First-principles data

r2SCAN run on Cd₂Pb₃Sn₃S₈ [Pmm2, orthorhombic] finished: lattice parameter a = 4.086 angstrom, unit cell dimension b = 11.61 angstrom, c-axis length = 8.226 angstrom, theoretical density = 6.207 g/cc, mean nearest-neighbor separation = 2.815 angstrom, shortest center-to-vertex distance in the Sn coordination polyhedron = 2.791 angstrom
PBEsol run on Ti8SiGeC4S2 [Imm2], at 16 GPa finished: V/N = 11.6 A^3/atom
rev-vdW-DF2 run on Sn₃Se₄Te₂ [Cm, monoclinic], pressurized to 4.5 GPa finished: V/N = 25.1 A^3/atom
LDA run on C₈H₁₀BrNO [P-1, triclinic] (remark: doubtful: it includes the strain energy of another functional's geometry) finished: heat of formation = -0.31 eV/atom
PET-OMat-S (machine-learned potential) run on LiY2Cu2 [P4/mbm] finished: heat of formation = -0.18 eV/atom
AM05 run on Ti₆TaAl₅ [P2/m, monoclinic] (remark: doubtful: it includes the strain energy of another functional's geometry) finished: heat of formation = -0.33 eV/atom
v2-sregTM run on Zr₂CrIr₂CuGa₂ [P-4m2, tetragonal] finished: D(E) averaged from about 0.2 eV below to about 0.2 eV above EF = 0.441 states/eV per atom, spin polarization near the Fermi level = -31.73 %, maximum local spin moment = 2.059 μ_B
PBE0 run on CdHg3ZnSe5 [Imm2] finished: calculated Eg (direct) = 1.063 eV